formula  space group  case  functional  result
BiNbTe2  P-3m1  -  DFT-PBEsol  N(E) within ~0.2 eV of EF 0.928 states/eV per atom; mean Fermi speed 3.481 10⁵ m/s
TlAuSe  P4/mmm  at 15 GPa  DFT (LDA)  N(E) within ~0.2 eV of EF 0.385 states/eV per atom
Fe2Au3Ni3 intermetallic  P-4m2, #115  -  vdW-DF-cx  N(E) within ~0.2 eV of EF 1.189 states/eV per atom; spin polarization near the Fermi level -74.21 %; maximum spin magnetic moment on a single atom 2.976 μ_B
Ta2Si3C5  R3m, #160  -  LAK  N(E) within ~0.2 eV of EF 0.227 states/eV per atom